Simulation summary

At the r2SCAN + T-matrix level, the point defect Bi_C in 4H-silicon carbide (4H polytype, hexagonal (h) C site, charge +1) (remark: not checked against measurements; the defect's scattering is probably a little low; a charged defect's resonance can depend on the cell's size) shows a lowest resonant phonon-scattering frequency (sharp or broad, from the scattering phase shifts) of 3.1 THz.

According to r2SCAN + T-matrix, Rh on In's site in ZnInGaO4 [R3m] (ordered model, neutral) (remark: not checked against measurements; the real, disordered material conducts heat much less well) has a lowest resonant phonon-scattering frequency (sharp or broad, from the scattering phase shifts) of 4.0 THz.